Simulation summary

o-HfO2 (Pca2_1), interstitial magnesium atom by HSE06 -> distance from the Mg atom to its nearest neighbour, O (charge +2) 1.88 Å, distance from the Mg atom to its nearest neighbour, O (charge 0) 1.91 Å